{"formula": "Ti7IrSi8", "sg": "Pm", "case": "+0.5% biaxial strain in the (001) plane", "xc": "GGA-PBE", "density of states within about 0.4 eV of the Fermi energy [states/eV per atom]": 0.489}
{"formula": "RbAlH4", "sg": "I-4m2", "xc": "GGA-PBE", "E_f [eV/atom]": -0.2}
{"formula": "Pb2TiNbO6", "sg": "Amm2", "xc": "MACE-MPA-0 (machine-learned potential)", "remark": "doubtful: it relaxed to a cell whose proportions differ from the given one's by over 8%", "min. optical phonon freq. at Γ (imag. as negative) [cm-1]": 40.64}
{"formula": "Zr2WVO8", "sg": "Cmmm", "case": "-0.5% biaxial strain in the (001) plane", "xc": "GGA-PBEsol", "net spin moment [μB/atom]": 0.2}